Crystal; Case; Theory; Mean Bader net atomic charge on gallium [e]; Mean Bader net atomic charge on magnesium [e]; Mean Bader net atomic charge on germanium [e]; Mean Bader net atomic charge on nitrogen [e]
layered hexagonal GaN co-doped with 4.17 cat% Mg and 4.17 cat% Ge, held flat; stress-free, Ga44Mg2Ge2N48 SQS supercell, one configuration; r²SCAN+rVV10; 1.71; 1.71; 2.11; -1.72